Relaxed structures from a DFT study of a neutral As atom on Si's site in H-covered 4H-SiC(11-20)

They can include metastable forms, forms that only their symmetry keeps from distorting, and reference structures, such as a clean host or a free molecule. Many lattices were held, and may come from another functional. Learned potentials proposed many of the starting structures, and made any amorphous part.

A slab (1 As, 64 C, 32 H and 63 Si atoms, net moment 1 μB), relaxed in r2SCAN+rVV10 with the first 32 atoms held:
160
Lattice="10.6518 0 0 0 10.0684 0 0 0 25" pbc="T T F"
H 2.848 2.021 6
H 8.174 2.021 6
H 1.073 4.538 6
H 6.399 4.538 6
H 4.253 7.055 6
H 9.579 7.055 6
H 0.702 9.572 6
H 6.028 9.572 6
H 0.509 2.25 6.335
H 5.835 2.25 6.335
H 4.06 4.767 6.335
H 9.386 4.767 6.335
H 1.266 7.284 6.335
H 6.592 7.284 6.335
H 3.041 9.801 6.335
H 8.367 9.801 6.335
Si 0 0 7.217
Si 5.326 0 7.217
C 0 1.89 7.217
C 5.326 1.89 7.217
Si 3.551 2.517 7.217
Si 8.877 2.517 7.217
C 3.551 4.407 7.217
C 8.877 4.407 7.217
Si 1.775 5.034 7.217
Si 7.101 5.034 7.217
C 1.775 6.924 7.217
C 7.101 6.924 7.217
Si 3.551 7.551 7.217
Si 8.877 7.551 7.217
C 3.551 9.441 7.217
C 8.877 9.441 7.217
Si 2.654 0.007 8.737
Si 7.978 0.006 8.738
C 2.662 1.897 8.744
C 7.987 1.895 8.742
Si 0.892 2.523 8.737
Si 6.219 2.523 8.738
C 0.891 4.402 8.741
C 6.218 4.404 8.744
Si 4.449 5.041 8.735
Si 9.774 5.035 8.737
C 4.439 6.931 8.744
C 9.765 6.929 8.744
Si 0.881 7.557 8.735
Si 6.209 7.557 8.738
C 0.884 9.437 8.745
C 6.209 9.437 8.744
Si 5.323 0.005 10.276
Si 10.645 0.005 10.274
C 5.327 1.895 10.273
C 10.65 1.895 10.272
Si 3.556 2.523 10.282
Si 8.876 2.521 10.275
C 3.553 4.409 10.271
C 8.882 4.405 10.272
Si 1.787 5.041 10.254
Si 7.109 5.037 10.28
C 1.775 6.93 10.277
C 7.1 6.93 10.275
Si 3.551 7.556 10.277
Si 8.871 7.556 10.275
C 3.548 9.441 10.275
C 8.872 9.442 10.276
Si 2.662 0.002 11.809
Si 7.987 0.006 11.813
C 2.66 1.894 11.812
C 7.989 1.898 11.814
Si 0.884 2.493 11.808
Si 6.21 2.522 11.812
C 0.87 4.394 11.786
C 6.222 4.406 11.812
Si 4.459 5.028 11.791
Si 9.734 5.044 11.812
C 4.438 6.925 11.816
C 9.762 6.932 11.817
Si 0.874 7.567 11.793
Si 6.218 7.553 11.813
C 0.885 9.444 11.813
C 6.212 9.44 11.814
Si 3.561 2.493 13.343
Si 7.102 5.039 13.348
Si 5.332 0.004 13.353
Si 10.646 0.003 13.35
C 5.331 1.893 13.356
C 10.65 1.895 13.35
Si 8.875 2.524 13.359
C 3.597 4.388 13.352
C 8.874 4.408 13.354
As 1.79 5.045 13.385
C 7.1 6.932 13.357
C 1.774 6.976 13.357
Si 3.576 7.568 13.354
Si 8.873 7.556 13.354
C 3.549 9.445 13.354
C 8.874 9.442 13.355
Si 2.662 0.006 14.893
Si 7.985 0.007 14.892
C 2.659 1.901 14.888
C 7.985 1.898 14.891
Si 0.871 2.494 14.896
Si 6.214 2.52 14.891
C 0.862 4.389 14.931
C 6.215 4.409 14.89
Si 4.444 5.047 14.913
Si 9.733 5.028 14.898
C 4.438 6.933 14.894
C 9.761 6.926 14.894
Si 0.872 7.569 14.915
Si 6.217 7.556 14.894
C 0.884 9.446 14.891
C 6.212 9.441 14.891
Si 5.32 0.008 16.424
Si 10.641 0.005 16.433
C 5.32 1.895 16.428
C 10.644 1.891 16.438
Si 3.554 2.526 16.429
Si 8.878 2.529 16.42
C 3.549 4.405 16.438
C 8.869 4.41 16.443
Si 1.792 5.047 16.445
Si 7.103 5.042 16.434
C 1.776 6.93 16.435
C 7.102 6.929 16.433
Si 3.545 7.564 16.428
Si 8.867 7.56 16.43
C 3.548 9.444 16.431
C 8.873 9.441 16.431
C 2.64 1.891 17.935
C 7.966 1.892 17.93
C 0.854 4.39 17.934
C 6.184 4.39 17.933
C 4.454 6.923 17.935
C 9.78 6.926 17.938
C 0.913 9.423 17.931
C 6.236 9.425 17.927
Si 2.656 0.019 17.955
Si 7.98 0.021 17.954
Si 0.888 2.527 17.956
Si 6.212 2.528 17.95
Si 4.44 5.048 17.963
Si 9.759 5.053 17.963
Si 0.879 7.562 17.96
Si 6.206 7.563 17.952
H 3.149 2.26 18.835
H 8.474 2.263 18.83
H 1.368 4.733 18.846
H 6.699 4.733 18.842
H 3.946 7.296 18.835
H 9.269 7.298 18.836
H 0.398 9.774 18.838
H 5.721 9.773 18.834
H 0.199 2.059 19.195
H 5.525 2.054 19.189
H 3.745 4.595 19.204
H 9.078 4.587 19.204
H 1.572 7.087 19.194
H 6.893 7.092 19.191
H 3.345 9.621 19.193
H 8.668 9.624 19.193

A slab (1 As, 64 C, 32 H and 63 Si atoms, net moment 1 μB), relaxed in r2SCAN+rVV10 with the first 32 atoms held:
160
Lattice="10.6518 0 0 0 10.0684 0 0 0 25" pbc="T T F"
H 2.848 2.021 6
H 8.174 2.021 6
H 1.073 4.538 6
H 6.399 4.538 6
H 4.253 7.055 6
H 9.579 7.055 6
H 0.702 9.572 6
H 6.028 9.572 6
H 0.509 2.25 6.335
H 5.835 2.25 6.335
H 4.06 4.767 6.335
H 9.386 4.767 6.335
H 1.266 7.284 6.335
H 6.592 7.284 6.335
H 3.041 9.801 6.335
H 8.367 9.801 6.335
Si 0 0 7.217
Si 5.326 0 7.217
C 0 1.89 7.217
C 5.326 1.89 7.217
Si 3.551 2.517 7.217
Si 8.877 2.517 7.217
C 3.551 4.407 7.217
C 8.877 4.407 7.217
Si 1.775 5.034 7.217
Si 7.101 5.034 7.217
C 1.775 6.924 7.217
C 7.101 6.924 7.217
Si 3.551 7.551 7.217
Si 8.877 7.551 7.217
C 3.551 9.441 7.217
C 8.877 9.441 7.217
Si 2.651 0.002 8.742
Si 7.98 0.003 8.738
C 2.661 1.895 8.739
C 7.988 1.895 8.742
Si 0.891 2.522 8.738
Si 6.22 2.52 8.736
C 0.892 4.402 8.746
C 6.218 4.402 8.745
Si 4.449 5.042 8.736
Si 9.773 5.04 8.739
C 4.439 6.929 8.742
C 9.765 6.93 8.743
Si 0.882 7.557 8.739
Si 6.208 7.558 8.741
C 0.883 9.437 8.744
C 6.211 9.437 8.742
Si 0 0.001 10.278
C 5.327 1.89 10.276
C 10.649 1.894 10.273
Si 3.561 2.523 10.254
Si 8.877 2.521 10.272
C 3.554 4.407 10.277
C 8.881 4.406 10.276
Si 1.776 5.04 10.277
Si 7.108 5.039 10.276
C 1.774 6.93 10.278
C 7.102 6.928 10.275
Si 3.552 7.556 10.276
Si 8.874 7.556 10.278
C 3.547 9.438 10.273
C 8.873 9.443 10.277
Si 5.323 10.057 10.278
Si 7.985 0.001 11.821
C 2.635 1.876 11.771
C 7.996 1.896 11.813
Si 0.861 2.522 11.811
Si 6.234 2.522 11.796
C 0.887 4.406 11.816
C 6.216 4.407 11.816
Si 9.76 5.04 11.815
Si 4.452 5.054 11.799
C 4.437 6.936 11.817
C 9.76 6.929 11.815
Si 0.88 7.555 11.819
Si 6.214 7.555 11.81
C 0.882 9.438 11.815
C 6.215 9.437 11.813
Si 2.651 10.047 11.8
C 0 1.89 13.359
C 5.386 1.876 13.359
As 3.551 2.518 13.36
Si 8.873 2.518 13.357
C 8.877 4.406 13.357
C 3.552 4.46 13.358
Si 7.102 5.04 13.356
Si 1.752 5.052 13.356
C 1.774 6.935 13.357
C 7.099 6.931 13.357
Si 3.55 7.555 13.356
Si 8.878 7.556 13.355
C 8.873 9.441 13.357
C 3.55 9.454 13.358
Si 5.348 10.046 13.357
Si 10.65 10.056 13.357
Si 7.986 0.003 14.89
C 2.637 1.879 14.95
C 7.997 1.897 14.901
Si 0.862 2.524 14.903
Si 6.235 2.524 14.917
C 0.887 4.408 14.895
C 6.216 4.408 14.895
Si 9.76 5.042 14.897
Si 4.452 5.056 14.914
C 4.438 6.938 14.897
C 9.76 6.931 14.895
Si 0.88 7.557 14.892
Si 6.215 7.556 14.901
C 0.884 9.44 14.898
C 6.215 9.438 14.9
Si 2.654 10.048 14.914
Si 10.649 0.003 16.433
C 5.325 1.89 16.439
C 10.647 1.893 16.441
Si 8.88 2.527 16.44
C 3.551 4.409 16.438
C 8.877 4.407 16.437
Si 1.779 5.042 16.433
Si 7.11 5.041 16.435
C 1.779 6.929 16.432
C 7.105 6.927 16.437
Si 3.549 7.562 16.436
Si 8.872 7.562 16.43
C 3.551 9.44 16.444
C 8.877 9.443 16.435
Si 5.322 10.063 16.435
Si 3.565 2.53 16.465
C 7.971 1.889 17.945
C 0.861 4.389 17.933
C 6.187 4.389 17.935
C 4.458 6.924 17.943
C 9.783 6.925 17.938
C 0.912 9.422 17.936
C 6.243 9.424 17.939
Si 2.655 0.015 17.963
Si 7.988 0.015 17.961
C 2.645 1.89 17.957
Si 0.892 2.527 17.961
Si 6.221 2.526 17.964
Si 4.444 5.054 17.966
Si 9.769 5.054 17.959
Si 0.884 7.56 17.955
Si 6.21 7.563 17.958
H 8.48 2.258 18.845
H 1.376 4.738 18.84
H 6.703 4.737 18.843
H 3.949 7.294 18.844
H 9.275 7.296 18.838
H 0.395 9.763 18.846
H 5.73 9.771 18.848
H 3.144 2.251 18.867
H 0.201 2.057 19.199
H 5.525 2.057 19.2
H 3.752 4.582 19.2
H 9.082 4.589 19.199
H 1.575 7.087 19.192
H 6.899 7.089 19.197
H 3.341 9.623 19.207
H 8.679 9.621 19.198

A slab (1 As, 64 C, 32 H and 63 Si atoms, net moment 1 μB), relaxed in r2SCAN+rVV10 with the first 32 atoms held:
160
Lattice="10.6518 0 0 0 10.0684 0 0 0 25" pbc="T T F"
H 2.848 2.021 6
H 8.174 2.021 6
H 1.073 4.538 6
H 6.399 4.538 6
H 4.253 7.055 6
H 9.579 7.055 6
H 0.702 9.572 6
H 6.028 9.572 6
H 0.509 2.25 6.335
H 5.835 2.25 6.335
H 4.06 4.767 6.335
H 9.386 4.767 6.335
H 1.266 7.284 6.335
H 6.592 7.284 6.335
H 3.041 9.801 6.335
H 8.367 9.801 6.335
Si 0 0 7.217
Si 5.326 0 7.217
C 0 1.89 7.217
C 5.326 1.89 7.217
Si 3.551 2.517 7.217
Si 8.877 2.517 7.217
C 3.551 4.407 7.217
C 8.877 4.407 7.217
Si 1.775 5.034 7.217
Si 7.101 5.034 7.217
C 1.775 6.924 7.217
C 7.101 6.924 7.217
Si 3.551 7.551 7.217
Si 8.877 7.551 7.217
C 3.551 9.441 7.217
C 8.877 9.441 7.217
Si 2.652 0.006 8.738
Si 7.981 0.007 8.74
C 2.662 1.896 8.743
C 7.988 1.896 8.743
Si 0.887 2.523 8.741
Si 6.221 2.523 8.737
C 0.889 4.401 8.739
C 6.218 4.407 8.749
Si 9.774 5.032 8.736
Si 4.451 5.051 8.717
C 4.441 6.934 8.745
C 9.764 6.928 8.743
Si 0.88 7.557 8.737
Si 6.212 7.561 8.738
C 0.883 9.438 8.746
C 6.21 9.439 8.745
C 3.516 4.401 10.217
Si 5.324 0.003 10.278
Si 10.648 0.007 10.282
C 0.002 1.897 10.278
C 5.329 1.898 10.274
Si 3.554 2.504 10.287
Si 8.882 2.522 10.277
C 8.889 4.405 10.274
Si 1.751 5.047 10.269
Si 7.133 5.05 10.272
C 1.77 6.933 10.279
C 7.102 6.935 10.276
Si 3.538 7.558 10.268
Si 8.879 7.557 10.281
C 3.547 9.442 10.281
C 8.873 9.443 10.278
Si 2.656 0.004 11.82
Si 7.991 0.006 11.819
C 2.657 1.899 11.818
C 7.99 1.899 11.817
Si 0.882 2.522 11.818
Si 6.209 2.504 11.819
C 0.888 4.412 11.82
C 6.289 4.401 11.819
As 4.438 4.958 11.822
Si 9.753 5.039 11.821
C 4.437 6.94 11.82
C 9.762 6.932 11.819
Si 0.883 7.558 11.819
Si 6.232 7.557 11.82
C 0.884 9.443 11.818
C 6.209 9.442 11.818
Si 5.326 0.005 13.361
Si 10.65 0.007 13.357
C 0 1.898 13.356
C 5.326 1.9 13.362
Si 3.551 2.505 13.355
Si 8.879 2.523 13.364
C 3.51 4.403 13.427
C 8.882 4.406 13.365
Si 7.128 5.049 13.373
Si 1.747 5.051 13.377
C 1.77 6.936 13.359
C 7.101 6.936 13.363
Si 3.539 7.558 13.376
Si 8.88 7.556 13.36
C 3.549 9.443 13.357
C 8.875 9.444 13.359
Si 2.657 0.008 14.9
Si 7.986 0.009 14.897
C 2.659 1.901 14.897
C 7.984 1.9 14.895
Si 0.878 2.523 14.898
Si 6.213 2.524 14.9
C 0.881 4.407 14.903
C 6.209 4.414 14.896
Si 9.761 5.029 14.906
Si 4.434 5.052 14.933
C 4.437 6.937 14.901
C 9.761 6.929 14.898
Si 0.881 7.557 14.902
Si 6.213 7.561 14.902
C 0.884 9.444 14.895
C 6.211 9.445 14.895
Si 5.318 0.01 16.431
Si 10.642 0.009 16.432
C 5.319 1.898 16.435
C 10.644 1.895 16.436
Si 3.552 2.528 16.437
Si 8.878 2.531 16.427
C 8.869 4.411 16.444
Si 1.78 5.041 16.431
Si 7.104 5.043 16.44
C 1.776 6.93 16.436
C 7.101 6.931 16.437
Si 3.541 7.564 16.438
Si 8.869 7.562 16.432
C 3.548 9.444 16.436
C 8.873 9.443 16.434
C 3.548 4.406 16.454
C 2.638 1.891 17.941
C 7.966 1.892 17.936
C 0.856 4.393 17.935
C 6.185 4.393 17.94
C 4.453 6.926 17.943
C 9.779 6.927 17.939
C 0.91 9.425 17.932
C 6.237 9.427 17.931
Si 2.653 0.02 17.96
Si 7.981 0.021 17.957
Si 0.887 2.531 17.957
Si 6.214 2.531 17.957
Si 4.44 5.051 17.977
Si 9.763 5.054 17.965
Si 0.879 7.563 17.957
Si 6.206 7.565 17.958
H 3.145 2.261 18.843
H 8.476 2.263 18.835
H 1.371 4.737 18.844
H 6.704 4.734 18.848
H 3.947 7.3 18.844
H 9.27 7.299 18.839
H 0.395 9.773 18.839
H 5.722 9.775 18.839
H 0.198 2.061 19.196
H 5.526 2.057 19.195
H 3.755 4.598 19.223
H 9.08 4.591 19.207
H 1.569 7.092 19.196
H 6.895 7.095 19.196
H 3.341 9.621 19.198
H 8.668 9.623 19.196

A slab (1 As, 64 C, 32 H and 63 Si atoms, net moment 1 μB), relaxed in r2SCAN+rVV10 with the first 32 atoms held:
160
Lattice="10.6518 0 0 0 10.0684 0 0 0 25" pbc="T T F"
H 2.848 2.021 6
H 8.174 2.021 6
H 1.073 4.538 6
H 6.399 4.538 6
H 4.253 7.055 6
H 9.579 7.055 6
H 0.702 9.572 6
H 6.028 9.572 6
H 0.509 2.25 6.335
H 5.835 2.25 6.335
H 4.06 4.767 6.335
H 9.386 4.767 6.335
H 1.266 7.284 6.335
H 6.592 7.284 6.335
H 3.041 9.801 6.335
H 8.367 9.801 6.335
Si 0 0 7.217
Si 5.326 0 7.217
C 0 1.89 7.217
C 5.326 1.89 7.217
Si 3.551 2.517 7.217
Si 8.877 2.517 7.217
C 3.551 4.407 7.217
C 8.877 4.407 7.217
Si 1.775 5.034 7.217
Si 7.101 5.034 7.217
C 1.775 6.924 7.217
C 7.101 6.924 7.217
Si 3.551 7.551 7.217
Si 8.877 7.551 7.217
C 3.551 9.441 7.217
C 8.877 9.441 7.217
Si 2.656 0.003 8.739
C 2.66 1.895 8.741
C 7.989 1.892 8.745
Si 0.892 2.523 8.735
Si 6.227 2.527 8.718
C 0.892 4.402 8.745
C 6.217 4.404 8.748
Si 4.444 5.043 8.739
Si 9.777 5.041 8.738
C 4.438 6.931 8.745
C 9.766 6.929 8.742
Si 0.883 7.558 8.74
Si 6.21 7.558 8.738
C 0.883 9.439 8.746
C 6.21 9.436 8.742
Si 7.98 10.063 8.741
C 5.3 1.877 10.233
Si 10.647 0.001 10.287
C 0.009 1.895 10.275
Si 3.526 2.524 10.277
Si 8.901 2.525 10.263
C 3.553 4.408 10.278
C 8.882 4.408 10.279
Si 1.774 5.04 10.28
Si 7.118 5.055 10.265
C 1.77 6.929 10.277
C 7.1 6.936 10.278
Si 3.541 7.557 10.284
Si 8.877 7.555 10.276
C 3.543 9.44 10.276
C 8.875 9.438 10.275
Si 5.314 10.046 10.267
C 2.663 1.89 11.819
C 8.05 1.876 11.82
Si 0.885 2.517 11.82
As 6.215 2.518 11.821
C 0.889 4.405 11.819
C 6.216 4.46 11.82
Si 9.767 5.04 11.82
Si 4.416 5.053 11.82
C 4.437 6.935 11.818
C 9.761 6.931 11.818
Si 0.889 7.555 11.819
Si 6.213 7.555 11.819
C 0.883 9.44 11.819
C 6.213 9.454 11.82
Si 8.011 10.047 11.821
Si 2.66 10.056 11.82
Si 10.65 0.001 13.355
C 0.008 1.895 13.365
C 5.299 1.877 13.409
Si 3.524 2.523 13.366
Si 8.898 2.523 13.382
C 3.55 4.407 13.36
C 8.879 4.407 13.361
Si 1.771 5.039 13.36
Si 7.115 5.054 13.379
C 1.772 6.929 13.36
C 7.101 6.936 13.36
Si 3.544 7.555 13.355
Si 8.879 7.555 13.365
C 3.546 9.438 13.362
C 8.879 9.438 13.365
Si 5.316 10.047 13.378
Si 2.667 0.002 14.9
C 2.662 1.896 14.902
C 7.99 1.892 14.901
Si 0.888 2.521 14.907
Si 6.223 2.523 14.928
C 0.89 4.406 14.898
C 6.215 4.408 14.898
Si 4.438 5.041 14.901
Si 9.77 5.04 14.903
C 4.439 6.932 14.895
C 9.766 6.93 14.899
Si 0.888 7.555 14.898
Si 6.217 7.556 14.902
C 0.888 9.442 14.896
C 6.213 9.439 14.902
Si 7.989 10.059 14.901
Si 5.319 0.003 16.433
Si 10.647 0.003 16.434
C 5.325 1.894 16.448
C 10.649 1.892 16.44
Si 3.556 2.525 16.436
Si 8.884 2.524 16.44
C 3.552 4.406 16.437
C 8.878 4.406 16.439
Si 1.783 5.04 16.432
Si 7.11 5.041 16.439
C 1.78 6.928 16.435
C 7.105 6.927 16.439
Si 3.547 7.56 16.432
Si 8.872 7.562 16.43
C 3.551 9.44 16.439
C 8.879 9.441 16.442
C 2.646 1.887 17.942
C 7.972 1.889 17.946
C 0.863 4.389 17.934
C 6.188 4.389 17.939
C 4.458 6.923 17.94
C 9.784 6.924 17.939
C 0.914 9.422 17.935
C 6.241 9.424 17.937
Si 2.659 0.014 17.962
Si 7.986 0.016 17.964
Si 0.894 2.526 17.96
Si 6.221 2.527 17.972
Si 4.444 5.052 17.962
Si 9.771 5.052 17.962
Si 0.885 7.561 17.957
Si 6.21 7.562 17.96
H 3.154 2.256 18.843
H 8.484 2.257 18.846
H 1.378 4.736 18.842
H 6.702 4.74 18.846
H 3.949 7.294 18.839
H 9.276 7.295 18.839
H 0.398 9.768 18.843
H 5.727 9.768 18.847
H 0.207 2.058 19.2
H 5.532 2.057 19.21
H 3.755 4.587 19.2
H 9.084 4.586 19.201
H 1.574 7.089 19.195
H 6.898 7.092 19.199
H 3.347 9.621 19.202
H 8.67 9.618 19.205

A slab (1 As, 64 C, 31 H and 63 Si atoms), relaxed in r2SCAN+rVV10 with the first 32 atoms held:
159
Lattice="10.6518 0 0 0 10.0684 0 0 0 25" pbc="T T F"
H 2.848 2.021 6
H 8.174 2.021 6
H 1.073 4.538 6
H 6.399 4.538 6
H 4.253 7.055 6
H 9.579 7.055 6
H 0.702 9.572 6
H 6.028 9.572 6
H 0.509 2.25 6.335
H 5.835 2.25 6.335
H 4.06 4.767 6.335
H 9.386 4.767 6.335
H 1.266 7.284 6.335
H 6.592 7.284 6.335
H 3.041 9.801 6.335
H 8.367 9.801 6.335
Si 0 0 7.217
Si 5.326 0 7.217
C 0 1.89 7.217
C 5.326 1.89 7.217
Si 3.551 2.517 7.217
Si 8.877 2.517 7.217
C 3.551 4.407 7.217
C 8.877 4.407 7.217
Si 1.775 5.034 7.217
Si 7.101 5.034 7.217
C 1.775 6.924 7.217
C 7.101 6.924 7.217
Si 3.551 7.551 7.217
Si 8.877 7.551 7.217
C 3.551 9.441 7.217
C 8.877 9.441 7.217
Si 2.654 0.004 8.738
Si 7.98 0.005 8.738
C 2.661 1.895 8.742
C 7.987 1.896 8.742
Si 0.892 2.522 8.738
Si 6.218 2.522 8.739
C 0.892 4.402 8.743
C 6.218 4.403 8.744
Si 4.448 5.039 8.738
Si 9.774 5.039 8.738
C 4.44 6.93 8.742
C 9.766 6.93 8.742
Si 0.883 7.556 8.738
Si 6.209 7.556 8.738
C 0.884 9.437 8.743
C 6.21 9.437 8.743
Si 5.321 0.002 10.276
Si 10.648 0.002 10.276
C 0 1.894 10.273
C 5.325 1.895 10.274
Si 3.552 2.519 10.276
Si 8.878 2.52 10.276
C 3.554 4.406 10.274
C 8.88 4.407 10.273
Si 1.779 5.036 10.277
Si 7.105 5.037 10.277
C 1.775 6.929 10.273
C 7.101 6.929 10.273
Si 3.549 7.554 10.276
Si 8.875 7.554 10.276
C 3.547 9.441 10.273
C 8.873 9.441 10.274
Si 2.661 0.002 11.812
Si 7.987 0.002 11.812
C 2.662 1.895 11.811
C 7.988 1.896 11.811
Si 0.887 2.518 11.811
Si 6.213 2.518 11.812
C 0.889 4.405 11.811
C 6.214 4.406 11.811
Si 4.439 5.036 11.813
Si 9.765 5.036 11.812
C 4.439 6.93 11.81
C 9.764 6.929 11.811
Si 0.888 7.552 11.811
Si 6.214 7.553 11.811
C 0.886 9.439 11.811
C 6.211 9.44 11.812
Si 5.324 0.002 13.348
Si 10.65 0.001 13.348
C 10.649 1.894 13.349
Si 3.55 2.52 13.349
Si 8.874 2.519 13.348
C 8.875 4.406 13.349
Si 1.777 5.035 13.348
Si 7.1 5.036 13.349
C 1.776 6.929 13.349
C 7.101 6.93 13.349
Si 3.551 7.552 13.347
Si 8.877 7.553 13.348
C 3.549 9.439 13.35
C 8.875 9.44 13.35
C 5.324 1.896 13.35
C 3.552 4.407 13.352
Si 2.66 0.002 14.886
Si 7.986 0.004 14.886
C 2.66 1.896 14.884
C 7.986 1.897 14.885
Si 0.886 2.518 14.885
Si 6.211 2.52 14.887
C 0.885 4.405 14.882
C 6.213 4.406 14.886
Si 4.443 5.04 14.894
Si 9.763 5.037 14.886
C 4.44 6.93 14.884
C 9.764 6.931 14.884
Si 0.887 7.552 14.885
Si 6.213 7.555 14.885
C 0.886 9.439 14.884
C 6.211 9.441 14.885
Si 5.318 0.001 16.421
Si 10.645 0.003 16.418
C 5.319 1.892 16.425
C 10.645 1.892 16.422
Si 3.549 2.521 16.419
Si 8.878 2.527 16.418
C 3.543 4.403 16.414
C 8.872 4.407 16.424
Si 1.773 5.034 16.418
Si 7.099 5.044 16.418
C 1.778 6.922 16.423
C 7.105 6.928 16.419
Si 3.546 7.552 16.413
Si 8.873 7.559 16.417
C 3.549 9.436 16.424
C 8.875 9.44 16.423
Si 2.656 0.014 17.947
Si 7.985 0.016 17.947
C 2.64 1.886 17.927
C 7.97 1.889 17.927
Si 0.888 2.523 17.943
Si 6.217 2.52 17.945
C 0.856 4.386 17.922
C 6.203 4.387 17.923
Si 9.764 5.051 17.947
C 4.459 6.948 17.927
C 9.782 6.923 17.926
Si 0.883 7.558 17.943
Si 6.217 7.554 17.939
C 0.912 9.42 17.92
C 6.241 9.419 17.922
As 4.321 4.978 18.182
H 3.146 2.257 18.828
H 8.479 2.259 18.827
H 1.373 4.731 18.83
H 6.715 4.713 18.839
H 9.274 7.295 18.825
H 3.958 7.356 18.815
H 0.397 9.766 18.827
H 5.727 9.762 18.832
H 0.198 2.05 19.18
H 5.525 2.057 19.184
H 9.077 4.589 19.188
H 1.573 7.088 19.181
H 6.9 7.077 19.179
H 3.343 9.62 19.187
H 8.674 9.621 19.186
